DFT results

- MgCdO2 (R3m): PBEsol effective mass of electrons 0.19 m_0
- ScBiSbInO$_6$ (R3): PBEsol effective mass of electrons 0.75 m_0